Crystal; Space group; System; expt.; Theory; Result
CsAs4O6Cl; No. 191; -; -; an optimally tuned hybrid with spin-orbit coupling; calculated band gap 6.15 eV
BiLa4O4I; No. 59; -; -; r2SCAN+rVV10; "density 6.97 g/cm³; energy above competing phases 14 meV/atom; cohesive energy 6.35 eV/atom"
Sc2HfPt5; P4/mmm; -; -; PBE; net moment 0.00 μB per atom
nickel monoboride; No. 225; -; -; PBE; net moment 0.00 μB per atom
Ni2Ta5Ge3; No. 12; -; -; r2SCAN; volume 15.5 Å³ per atom
FeCuRbF7; No. 14; -; -; r2SCAN+U; "largest atomic moment 3.96 μB; magnetisation 0.00 T; lead of parallel spins over the best other order -1 meV per magnetic atom"
Tl2CaO2; R-3m; -; -; r2SCAN; volume 19.6 Å³ per atom
Gd7Rh3; P63mc; -; -; r2SCAN; energy of formation -0.56 eV per atom
tantalum oxytrifluoride; No. 87; -; -; HSE06; calculated least direct gap 4.63 eV
cesium vanadium trichloride; No. 194; -; -; r2SCAN+rVV10; "density 3.64 g/cm³; energy above competing phases -70 meV/atom; cohesive energy 4.03 eV/atom"
SrCrO2; P4/mmm; -; -; PBE0; calculated band gap 2.71 eV
BaAl2TiO6; C2/m; -; -; r2SCAN+rVV10; net moment 0.00 μB per atom
Cs2Rb7I9; Amm2; -; -; r2SCAN; energy of formation -1.69 eV per atom
MnIrAs; P21/m; -; -; r2SCAN; energy of formation -0.29 eV per atom
zinc cyanamide; No. 122; -; -; PBE; net moment 0.00 μB per atom
Ni2CoMgB2; No. 180; -; -; r2SCAN; bulk modulus 212 GPa
Heusler VFe2Si; -; double counting: fixed, kelvin: 600; -; PBEsol+DMFT at 600 K with a fixed double counting, paramagnetic; "paramagnet's gap by DMFT 0.0 eV; mass enhancement by DMFT 1.9; electronic heat capacity coefficient γ by DMFT, per formula unit 24.1 mJ/(mol K²); paramagnet's largest lasting local moment along one axis by DMFT 0.6 μB; largest instantaneous local moment along one axis by DMFT 1.76 μB"
GaCuCl4; No. 112; -; -; r2SCAN; net moment 0.00 μB per atom
MnCu3O5; No. 2; -; -; r2SCAN; "density 5.92 g/cm³; energy above competing phases 161 meV/atom; cohesive energy 4.25 eV/atom; states at Fermi level 0.21 per eV per atom"
RbCsSe; No. 166; -; -; r2SCAN+rVV10; energy of formation -1.28 eV per atom
Au3BiI6; No. 162; -; -; r2SCAN+rVV10; "density 6.80 g/cm³; energy above competing phases 33 meV/atom; cohesive energy 2.46 eV/atom"
KSO4; No. 2; -; density 2.477 g/cm³ (triclinic); r2SCAN+rVV10; "density 2.60 g/cm³; energy above competing phases 77 meV/atom; cohesive energy 4.19 eV/atom"
BiLaNa2S4; No. 119; -; -; r2SCAN+rVV10; volume 23.9 Å³ per atom
Rb2PdCl4; I4/mmm; -; -; r2SCAN; energy of formation -1.59 eV per atom